Calculated properties

compound & symmetry & case & theory & remark & log10 of the oxygen solubility (atoms per host atom) at 100 °C & log10 of the oxygen solubility (atoms per host atom) at 400 °C & log10 of the oxygen solubility (atoms per host atom) at 800 °C \\
\hline
cobalt disilicide & #225 & O interstitial, under 1 bar of O2, if no compound forms & RPBE on rescaled r²SCAN geometries & not checked against measurements; beyond the dilute limit, so only a formal value & 3.9 & 0.7 & -0.7 \\
MoP & P-6m2 & interstitial O, under 1 bar of O2, if no compound forms & r²SCAN+rVV10 on rescaled r²SCAN geometries & not checked against measurements & -7.3 & -6.3 & -5.8 \\